compound	space group	case	method	ε(2+/+) − Ev [eV]	Ec − ε(2+/+) [eV]	ε(+/0) − Ev [eV]	donor ionization energy (+/0) [eV]	acceptor ionization energy (0/−) [eV]	Ec − ε(0/−) [eV]
Na3 O3 Sb1	I4̄3m, No. 217	antisite Sb on the Na sublattice	r2SCAN with HSE06 band edges	1.13	2.96	2.05	2.04	3.14	0.95